Simulation summary

We ran r²SCAN on Ti at the Σ5 (210)[001] symmetric tilt grain boundary in bcc Mo (substitutional (Mo replaced), solute loading 1.13 atoms per nm²) (remark: the solute's site lies off the boundary plane) and found that its shortest Ti-Mo distance is 2.73 Å, its Bader charge of the Ti solute is 1.22 e and its expansion normal to the boundary, relative to the clean one is 0.00 Å.

We ran GGA-PBEsol on substitutional S on the W site at the 1/2⟨111⟩ screw dislocation in W (Im$\bar{3}$m, #229) (1/2⟨111⟩ dislocation, line along ⟨111⟩, one defect every 8.2 Å along the dislocation) and found that its distance from S to its nearest atom (in the bulk) is 2.48 Å and its Löwdin charge of S (in the bulk) is 0.04 e.

We ran r2SCAN + Boltzmann transport with a constant relaxation time on ScRuP (P-62m) (r2SCAN structure) (remark: this method missed its lab check on Hall coefficients for a constant mean free path; so anisotropic that a polycrystal's value can lie far from the mean) and found that its ordinary weak-field Hall coefficient at 295 K (negative if electron-like) (field along a) is 0.017 ×10⁻¹⁰ m³/C, its ordinary weak-field Hall coefficient at 295 K (negative if electron-like) (field along c) is 40.5 ×10⁻¹⁰ m³/C and its ordinary weak-field Hall coefficient at 295 K (negative if electron-like) (averaged over directions) is 13.5 ×10⁻¹⁰ m³/C.

When LuSi (Cmcm, #63) is calculated with LAK (remark: not checked against measurements), the ballistic conductance per area (across the (001) plane) is 0.765 ×10¹⁵ S/m², the ballistic conductance per area (across the (100) plane) is 0.231 ×10¹⁵ S/m², the ballistic conductance per area (across the (010) plane) is 0.304 ×10¹⁵ S/m², the ballistic conductance per area (across the (110) plane) is 0.247 ×10¹⁵ S/m², the ballistic conductance per area (across the (101) plane) is 0.590 ×10¹⁵ S/m² and the ballistic conductance per area (across the (011) plane) is 0.723 ×10¹⁵ S/m².

When N on O's site with added F near the interface of amorphous SiO$_2$ on amorphous InGaZnO$_4$ (model 2) (6.4 Å into the a-InGaZnO$_4$ from interface 1) is calculated with TASK (remark: one site in one model; a metastable level in HSE06; includes a wider rearrangement of the stack; the same calculation in HSE06 missed its lab check), the transition level above valence band of amorphous InGaZnO4 (+1/0) is 1.06 eV.

When a Zn atom (bonded to 4 O at 1.90 to 2.10 Å) in amorphous InGaZnO4 (defect-free, quenched sample 3) is calculated with HSE06 on r2SCAN geometries (remark: such values missed their lab check; a learned potential made the glass), the quadrupole coupling C_Q of ⁶⁷Zn is -22.1 MHz.

We ran HSE06 on r2SCAN geometries on an O atom (bonded to 1 Ga and 3 Zn; 3.93 Å from the defect) at interstitial H (charge -1; as a hydroxyl; nearest metals Ga at 2.2 Å, Ga at 2.4 Å, Zn at 2.4 Å, Zn at 2.6 Å and Zn at 2.7 Å) in a-GaZnO (Ga:Zn = 1:1) (remark: such values missed their lab check; a learned potential made the glass; metals trap two of the electrons, and in HSE06 such forms are almost never as stable as charge +1; includes a lasting rearrangement of the glass) and found that its quadrupole coupling C_Q of ¹⁷O is -2.04 MHz.

When the reaction CH2NH* → CH2* + NH* on Mo/Si-terminated tetragonal MoSi2(110) is calculated with harmonic transition-state theory on RPBE//rev-vdW-DF2, the log10 of the forward rate constant in s⁻¹ (200 °C) is 0.1, the log10 of the forward rate constant in s⁻¹ (300 °C) is 2.5, the log10 of the forward rate constant in s⁻¹ (400 °C) is 4.2, the log10 of the backward rate constant in s⁻¹ (300 °C, per site at unit coverages) is -3.9 and the log10 of the reaction probability per collision from the gas (300 °C) is -5.2.

When wurtzite GaN with Ca on 25% of the cation sites and Ta on 12.5% of the cation sites (stress-free, one quasi-random Ga30Ca12Ta6N48 cell, lowest unconstrained path found for polarization reversal in 48 formula units) is calculated with r²SCAN (remark: not checked against measurements), the switching barrier is 52.2 meV per formula unit.

We ran r²SCAN on Bi-doped Ge (Fd-3m, 2.0×10²⁰ cm⁻³, 0.463 at.% substitutional Bi) (neutral dopants arranged periodically, fixed undoped r2SCAN cell, without spin-orbit interaction, E$_c$ evaluated at L) (remark: not checked against measurements; the sampled k-points may miss some valleys) and found that its Fermi level above the conduction band edge (undoped host with as many electrons in jellium) is 0.211 eV.

When a vanadium-for-Ti substitution in rutile TiO$_2$ is calculated with HSE06 (remark: a charge may not be stable; less sure for a partly filled d or f shell; the host's gap is unsure; this method missed its lab check), the transition level above valence band (+1/0) is 1.67 eV, the transition level below conduction band (+1/0) is 1.74 eV, the transition level above valence band (0/-1) is 2.22 eV, the transition level below conduction band (0/-1) is 1.19 eV, the transition level above valence band (-1/-3) is 2.88 eV and the transition level below conduction band (-1/-3) is 0.53 eV.

When the reaction O2* → 2 O* on Ru(0001) precovered with 1.3 dmbd per nm² (1.59 nm² cell, dmbd: 2,3-dimethylbutadiene) is calculated with RPBE//rev-vdW-DF2 (remark: not checked against measurements; an adsorbed state may be short-lived), the reaction energy (each species adsorbed separately) is -3.70 eV.

We ran LAK on r2SCAN geometries on an O atom (bonded to 2 In and 1 Ga; 3.54 Å from the defect) at interstitial H (charge -1; as H on metal; nearest metals Ga at 1.6 Å, In at 2.7 Å, Zn at 2.8 Å, In at 3.1 Å and Ga at 3.5 Å) in amorphous In-Ga-Zn oxide (In:Ga:Zn = 2:2:1) (remark: such values missed their lab check; a learned potential made the glass; usually not the lowest form at this charge; includes a lasting rearrangement of the glass) and found that its quadrupole coupling C_Q of ¹⁷O is 4.37 MHz.

When FeB-type HfSi (Pnma, #62) is calculated with GGA-PBEsol (remark: not checked against measurements), the electron-phonon coupling constant λ is 0.140, the transport electron-phonon coupling constant λ_tr (along a) is 0.140, the transport electron-phonon coupling constant λ_tr (along b) is 0.143, the transport electron-phonon coupling constant λ_tr (along c) is 0.137 and the logarithmic average phonon energy ω_log is 20.5 meV.

We ran r2SCAN with HSE06 band edges on a vanadium-for-In substitution in bixbyite In$_2$O$_3$ (24d site, 6 oxygen neighbours, average distance 2.19 Å, growth conditions that minimize the formation energy, with vanadium at -2.06 eV and indium at -0.02 eV relative to the pure elements) (remark: not checked against measurements) and found that its formation energy with Fermi level at valence band top (charge +2) is -4.27 eV and its formation energy with Fermi level in mid gap is -1.67 eV.

We ran RPBE + Boltzmann transport on fcc Cu and found that its phonon-limited resistivity at 295 K is 1.87 μΩ cm, its phonon-limited resistivity at 373 K is 2.40 μΩ cm and its phonon-limited resistivity at 673 K is 4.42 μΩ cm.